r2SCAN predicts that VMnNi2 in P4/mmm has a bulk modulus B of 169 GPa. r2SCAN gives ScNiRh4Ga2 in P4/mmm an avg. Bader vol. (Sc) of 9.1 Å^3, an avg. Bader vol. (Ni) of 10.6 Å^3, an avg. Bader vol. (Rh) of 16.9 Å^3 and an avg. Bader vol. (Ga) of 11.8 Å^3. HSE06 predicts that AgTeOF3 in P42/n has a computed energy gap of 4.56 eV. r2SCAN predicts that Mg2Ni4C in I41/amd has an ε″ (interband, 3 eV) of 9.3 and an ε″ (interband, 5 eV) of 5.8. r2SCAN gives In8Bi in I4/mmm a Vzz at the Bi nucleus of 11.9 ×10²¹ V/m², an EFG asymmetry parameter η at the Bi site of 0.00, a magnitude of CQ(Bi) of 121 MHz and a highest nuclear quadrupole resonance frequency of bismuth of 20.2 MHz. r2SCAN predicts that Y10Al3Bi3 in P-62m has a DOS at the Fermi level of 0.57 per eV per atom. r2SCAN+U predicts that BaSr7CoFe7O24 in R3m has a μ_0M_s of 0.78 T and a spin polarization at EF of 86 %. r2SCAN gives V5Zn in Cmmm an abs. cross section per particle volume (small sphere in water, 400–700 nm) of 12 μm²/μm³ and an abs. cross section per particle volume (small sphere in water, 700–1350 nm) of 5.4 μm²/μm³. r2SCAN+U predicts that ZnNiF4 in Cmmm has a magnetic moment per atom of 0.00 μ_B/atom. r2SCAN gives La3CuO6 in P2/m a C46 of 2.2 GPa. r2SCAN+rVV10 predicts that NaAuThTe3 in Cmcm has an Au 5d PDOS per atom integrated over occupied states of 9.7, a centroid of the occupied Au 5d PDOS (E_VBM = 0) of -4.20 eV, a Th 6d PDOS per atom integrated over occupied states of 2.5, a Th 5f PDOS per atom integrated over occupied states of 0.6, a centroid of the occupied Th 5f PDOS (E_VBM = 0) of -1.39 eV and a Te 5s PDOS per atom integrated over occupied states of 1.8. r2SCAN predicts that Sr2MgIr4Sb3 in P-4m2 has a worst-axis resistivity scaling figure of merit ρ0 × λ of 27.9 ×10⁻¹⁶ Ω m².